Calculated properties

When a neutral Ta atom interacting with a neutral W atom in vacuum (in the lowest electronic state located) is calculated with scalar-relativistic r2SCAN, the E(HOMO) at a distance of 1.6 Å is -4.11 eV, the E(HOMO) at a distance of 1.8 Å is -4.26 eV and the E(HOMO) at a distance of 2 Å is -3.82 eV. We ran HSE06 ΔSCF on r2SCAN+rVV10 geometries on a C atom (in CH3Al; bonded to 3 H and Al) of the adsorbed product of the step O-H* + O-AlMe2* → (O)2AlMe* + CH4 (earlier: AlMe3 monomer binds at O-H and loses Me as CH4) on amorphous SiO2 surface at a coverage of 4.1 OH per nm² (surface concentration Γ = 0.69 nm⁻²) (remark: its lab check passed, but had no case like this; one small patch, and a learned potential made the glass; the surface is metastable, as it has a lower form; the product may have lower forms) and found that its EB(C 1s) (adsorbate-free surface E_vac = 0, calibrated to one experimental line) is 290.19 eV. We ran PBEsol on Hf0.5Zr0.5O2 in the polar orthorhombic Pca2_1 structure with Y replacing 6.25% of the cations and O vacancies on 1.56% (compensating) and 1.56% (uncompensated) of the O sites (fully relaxed, single Hf15Zr15Y2O62 SQS) (remark: not checked against measurements) and found that its average clamped static dielectric constant is 24.5, its mean optical dielectric constant is 5.54, its κ along the long axis a (static, fixed strain) is 21.3, its ε22(0), electronic plus ionic, at fixed strain is 26.1 and its static k value along the polar c axis at fixed strain is 26.2. When a single Ru adatom at an A step (with a square microfacet) of Cu(111) is calculated with r2SCAN+rVV10 (remark: the adatom is metastable, as it's lower once it enters or rearranges the surface), the first-neighbour Cu distance at the step foot is 2.46 Å, the qB at the foot of the step is -0.02 e and the magnitude of the Hirshfeld spin moment at the step's foot is 2.03 μB. We ran vdW-DF2 on CF4 on clean Ta(110) (molecular adsorption, coverage 0.81 nm⁻²) (remark: the same calculation in r2SCAN+rVV10 missed its lab check; the program warned about an electronic state) and found that its binding energy to the surface (negative if bound) is -0.14 eV. We ran r2SCAN on the bound I–vacancy pair, with the vacancy on the Al site, in CuAl2 in I4/mcm (I coordinated by 4 Cu and 11 Al, vacancy formation energy included, I from HI releasing H2, removed Al referenced to elemental Al) (remark: not checked against measurements) and found that its E_sol (no ZPE) is 2.86 eV and its ZPE-corrected solution energy is 2.87 eV. When a substitutional arsenic impurity at the tin site in rutile SnO2 (q = +1) is calculated with HSE06, the As–O distance to the 4 nearest O neighbors is 1.87 Å, the radial force constant kr between As and each of its 4 nearest O neighbours is 4.9 eV/Å², the 5th to 6th shortest As–O interatomic distance is 1.89 Å and the As–O stretching force constant for the 5th to 6th nearest O atoms is 3.3 eV/Å². We ran r2SCAN on the Σ37 (743)[-111] symmetric tilt grain boundary in bcc Mo and found that its shortest Mo-Mo contact is 2.51 Å.